DFT results

crystal  functional  remark  defect formation energy in the neutral charge state, Mo-rich limit, bulk bcc Nb as the Nb reservoir [eV]  defect formation energy in the neutral charge state, S-rich limit, bulk bcc Nb as the Nb reservoir [eV]
Nb substitutional at the Mo site of freestanding single-layer 2H-MoS2  HSE06  a lower bound, as the guest's own compounds aren't counted; not checked against measurements  -0.33  -3.25